At the RPA@r²SCAN level, Mo$_2$CoB$_2$ (space group #71) shows a ΔE$_f$ of -0.45 eV per atom.